UPd4Sn [F-43m] by MACE-MPA-0 (machine-learned potential) -> bulk modulus 134 GPa
intermetallic ZrRhAl5 [No. 123] by PBEsol+DMFT -> largest lasting moment of a d shell in the paramagnet 0.027 μB, largest instantaneous moment of a d shell 1.072 μB, mass enhancement of the quasiparticles 1.007
VNbTaO6 (vanadium niobium tantalum oxide) [No. 102] by SevenNet-l3i5 (machine-learned potential) (remark: not the ground state; without LO-TO splitting) -> top optical phonon 799 cm-1
Ca2MgWO6 [P21/c] by BLYP -> calculated band gap 3.37 eV
GeSb4Se7 [No. 164], uniaxial [1-100] strain of +1.5%, laterally clamped by r2SCAN+rVV10 -> calculated band gap 0.23 eV
Pb2CdSTe2 [I4/mmm] by SevenNet-0 (machine-learned potential) -> lowest optical phonon at the zone centre (negative if imaginary) -110.3 cm⁻¹
intermetallic SrAu2 [No. 191] by vdW-DF -> elastic Debye temperature 138.6 K
HfZrV6Ge4 [Amm2] by DFT (PBEsol) (remark: doubtful: the average over energy may be far from the value at the Fermi level itself, and can even change the other way) -> density of states within about 0.4 eV of the Fermi level 0.572 states/eV per atom
V2MoSe6 (vanadium molybdenum selenide) [No. 2] by DFT-LDA -> density of states within about 0.4 eV of the Fermi level 0.513 states/eV per atom
HfMnRhFe [F-43m] by OFR2 -> net moment 1.10 μB/atom
C26H10F2N4S2 [No. 2], under 1 GPa by HSE06+D3 -> calculated band gap 0.91 eV
V12PbAs3 (vanadium lead arsenide) [No. 202], lattice parameters set to V12GeAs3 values by PBEsol+DMFT -> calculated band gap 0.00 eV